Simulation summary

| Formula | Symmetry | Functional | Volume per atom [A^3/atom] |
|---|---|---|---|
| hexagonal ordered Zr0.5Ti0.5S2 | P-6m2 | rev-vdW-DF2 | 21 |